DFT results

Compound, Functional, Remark, Mean coordination by solid-angle shells, Mean bond length by solid-angle shells [Å]
amorphous Fe61P23Ti9B7, DFT-r2SCAN, a learned potential made the glass; the density missed its lab check, 11.655, 2.539
amorphous Co71P22Zr7, DFT-r2SCAN, a learned potential made the glass; the density missed its lab check, 11.860, 2.536
a-Ti₆₉Al₂₅B₆ (at.%), DFT-r2SCAN, a learned potential made the glass; the density missed its lab check, 11.927, 2.864
a-Fe₆₈Zr₁₂B₂₀ (at.%), DFT-r2SCAN, a learned potential made the glass; the density missed its lab check, 12.005, 2.556
a-Fe₅₂Co₁₆B₃₂ (at.%), DFT-r2SCAN, a learned potential made the glass; the density missed its lab check, 11.875, 2.379
a-Zr₆₁Al₂₀B₁₉ (at.%), DFT-r2SCAN, a learned potential made the glass; the density missed its lab check, 11.620, 2.952
a-W₆₁Mg₁₂Si₂₇ (at.%), DFT-r2SCAN, a learned potential made the glass; the density missed its lab check, 12.143, 2.825
a-Co₇₃Y₁₉Hf₈ (at.%), DFT-r2SCAN, a learned potential made the glass; the density missed its lab check, 12.045, 2.76